| formula | space group | method | remark | net magnetic moment [μB per atom] |
|---|---|---|---|---|
| Ba2GaSbO6 | Fm-3m | r²SCAN | - | 0.00 |
| Rb2Ba(O2)2 | I-42d | r²SCAN | - | 0.00 |
| CuSeS | P213 | vdW-DF3-opt2 | - | 0.00 |
| IrPtCu2 | P4/mmm | GGA-PBE | - | 0.00 |
| Ag2TeI6 | C2 | r²SCAN | - | 0.00 |
| NH4VCl3 | P-43m | r2SCAN+rVV10 | - | 0.00 |
| Ti3MnN | Pm-3m | r²SCAN | - | 0.50 |
| Sr8Ni | I-4m2 | r²SCAN | - | 0.06 |
| SnSe | Cmc21 | r2SCAN+rVV10 | - | 0.00 |
| TaCoIr6 | Fm-3m | r²SCAN | - | 0.00 |
| Cs2IrO3 | Immm | r2SCAN+rVV10 | the magnetic order is undecided | 0.27 |
| Fr2NaLaCl6 | Fm-3m | r2SCAN0 | - | 0.00 |